{"formula": "baddeleyite-type HfO₂", "case": "defect pair of Al substituting for Hf and F substituting for O, charge +1, spin 1/2, on the O site with 3 Hf at a mean 2.08 Å, about C1 symmetry, nucleus: Hf with 7 O at 2.04 to 2.21 Å, 2.21 Å from the atom with the most spin", "xc": "DD-PBE0 on HSE06 geometries", "remark": "a lower, rearranged state exists; the isotropic part lacks core polarization", "isotropic hyperfine coupling constant of ¹⁷⁷Hf [MHz]": -14.0, "axial hyperfine constant b of hafnium-177 with A∥ = a + 2b [MHz]": 0.50}